Computed values

Q: What does r2SCAN give for an In atom (bonded to 5 O; 3.79 Å from the defect) at interstitial H (charge -1; as a hydroxyl; nearest metals Ga at 2.5 Å, Zn at 2.6 Å, Ga at 2.6 Å, In at 2.8 Å and Ga at 3.0 Å) in a-InGaZnO4 (cooling rate 270 K/ps) (remark: such values missed their lab check, which had only other elements; a learned potential made the glass; metals trap two of the electrons, and in HSE06 such forms are almost never as stable as charge +1; includes a lasting rearrangement of the glass)?
A: The quadrupole coupling C_Q of ¹¹⁵In is 392 MHz and the field-gradient asymmetry η is 0.70.

Q: What does LAK on r2SCAN geometries give for an In atom (bonded to 5 O and 1 H; to 6 O without the defect; 1.90 Å from the defect) at an O vacancy holding one H (charge +1; as H on metal; the missing O was bonded to 2 In and 1 Ga; nearest metals In at 2.0 Å, In at 2.2 Å, Ga at 2.9 Å, In at 3.3 Å and In at 3.9 Å) in amorphous In-Ga-Zn-O (In:Ga:Zn = 4:1:1) (remark: such values missed their lab check, which had only other elements; a learned potential made the glass; includes a lasting rearrangement of the glass)?
A: The quadrupole coupling C_Q of ¹¹⁵In is -159 MHz.